r²SCAN+rVV10 gives the etch step *RuO3 + *F → RuO3F(g) (the Ru is an adatom, and takes F from the terrace) on Ru(10-10) whose terrace holds 1.1 F atoms per nm² (0.92 nm² cell) (remark: r2SCAN+rVV10's magnetism here may be an artefact) an interatomic Ru-F distance in the activated complex (bond made by the reaction) of 2.75 Å, a Ru-F distance at the transition state, a bond that the reaction breaks, shorter of two of 1.96 Å, a r‡(Ru-F), longer of two cleaved bonds of 3.79 Å and a minimum possible magnitude of the TS imaginary frequency of 118 1/cm.